With TASK, we obtain for an O vacancy near the o-Hf₀.₅Zr₀.₅O₂(100)/a-SiO₂ interface (0.3 Å into the orthorhombic Hf0.5Zr0.5O2 from interface 2, at a site bonded to 1 Hf + 1 Si + 1 Zr) (remark: one site in one model; the defect moves or rebonds away from this site; the same calculation in HSE06 missed its lab check) a transition level above valence band of orthorhombic Hf0.5Zr0.5O2 (+2/0) of 3.43 eV.